HSE06-D3(BJ)//r²SCAN+rVV10 run on amorphous SiO₂ with 4.1 OH per 100 Å² of surface, bis(ethylbenzene)molybdenum adsorbed on a full inhibitor layer of butylphosphonic acid (bound by BuPO3H2 + OH* → PC4H10O3* + H2O; 3.4 per nm²), less one molecule per cell,, 1.45 nm² cell (remark: not checked against measurements; a better pose may have been missed; one patch of a glass that a learned potential made; the slab has a lower form) finished: molecular adsorption energy (negative if bound) = -0.83 eV